hexagonal aurous cyanide (AuCN) (P6mm) by PBEsol+D3(BJ) -> formation enthalpy 0.53 eV per atom
cubic PbTiBa2O6 (Fm-3m) by rSCAN -> CBM effective mass 0.37 mₑ
triclinic TiHf2Se3S3 (P1), 3 GPa by r²SCAN+D3(BJ) (remark: without LO-TO splitting) -> top zone-centre optical mode 333 cm⁻¹
tetragonal ScNa2Cl5 (P4/mmm) by GGA-PBEsol -> formation enthalpy -1.88 eV per atom
In2ZrF6 (C2/m), +2% uniaxial strain along [100] by r2SCAN meta-GGA (remark: without LO-TO splitting) -> top zone-centre optical mode 577 cm⁻¹
monoclinic Lu2Ac2Te5S (Cm), -0.8% isotropic strain within the (010) plane by HSE06 hybrid DFT -> mean atomic volume 32.5 Å³ per atom
RbBiSeTe (R3m) by GGA-PBEsol -> mean atomic volume 34.4 Å³ per atom
YCo2Ge2 (I4/mmm), -3% biaxial strain in the (001) plane by HSE06 hybrid DFT -> calculated band gap 0.00 eV
B2 AlPt (Pm-3m) by PET-OMAD-S (machine-learned potential) -> c11 168.6 GPa, c12 193.3 GPa, c44 82.63 GPa
orthorhombic ZnCd2SnO4 (Imma) by r2SCAN meta-GGA -> mean atomic volume 13.4 Å³ per atom
cubic calcium zirconium hexafluoride (Fm-3m) by DD-r²SCANH -> calculated band gap 13.70 eV
orthorhombic NiNbMo (Ima2) by r2SCAN meta-GGA -> mass per unit volume 9.304 g/cc, average nearest-neighbour interatomic distance 2.515 Å, length of lattice vector a 4.777 Å, b 6.085 Å, c 6.079 Å, mean distance d_avg of the 15 nearest atoms from the Mo site 2.933 Å